Computed values

* bare Ru(0001) versus amorphous SiO2 with 4.1 OH per nm², initial uptake of bis(cyclopentadienyl)ruthenium after the inhibitor (dimethylamino)trimethylsilane (100 Pa; a layer with a one-molecule gap in each cell wherever it stays), precursor at 10 Pa: transition-state theory on r²SCAN+rVV10 (no better than guessing on published processes) (remark: this method missed its lab check on sticking probabilities; first steps on ideal surfaces, not a film's selectivity; one patch of a glass that a learned potential made; the slab has a lower form; this approach missed its lab check on selectivity; uptake on Ru(0001) may be too high; uptake on SiO2 may be too high) log10[uptake rate on Ru(0001) / uptake rate on SiO<sub>2</sub>] at 150 °C 23.6, log10[uptake rate on Ru(0001) / uptake rate on SiO<sub>2</sub>] at 250 °C 19.8